Computed values

BaSiTeO₆ (P312) was studied in DFT-r2SCAN (remark: signs depend on the cell's orientation), where its piezoelectric matrix element e14 (stress-charge form) equals -0.13 C/m2 and its piezoelectric matrix element e22 (stress-charge form) equals -0.24 C/m2.
Within DFT-r2SCAN, melilite-type Ho₂Be₂SiO₇ (remark: signs depend on the cell's orientation) is found to have a piezoelectric matrix element e14 (stress-charge form) of 0.56 C/m2 and a piezoelectric matrix element e36 (stress-charge form) of 0.38 C/m2.
ZnMnS2 (P3m1) was studied in r2SCAN and HSE06 (remark: signs depend on the cell's orientation), where its piezoelectric matrix element e15 (stress-charge form) equals 0.12 C/m2, its piezoelectric matrix element e22 (stress-charge form) equals -0.05 C/m2, its piezoelectric matrix element e31 (stress-charge form) equals 0.12 C/m2 and its piezoelectric matrix element e33 (stress-charge form) equals -0.19 C/m2.
Within DFT-r2SCAN, LaPtSbO₆ (P312) (remark: signs depend on the cell's orientation) is found to have a piezoelectric matrix element e14 (stress-charge form) of 0.16 C/m2 and a piezoelectric matrix element e22 (stress-charge form) of -0.33 C/m2.